1. adsorbed Ti(CH3)Cl2 on Si-terminated C54-TiSi2(111): rev-vdW-DF2 (remark: a pose that displaces a surface atom is lower) nearest-neighbour Ti_ads–Si_surf distance 2.63 Å, shortest Ti(adsorbate)–Ti(surface) bond length 2.84 Å, nearest-neighbour C_ads–Si_surf distance 2.01 Å, nearest-neighbour Cl_ads–Ti_surf distance 2.70 Å, internal Ti-C bond length of the adsorbate 2.54 Å, internal Ti-H bond length of the adsorbate 2.15 Å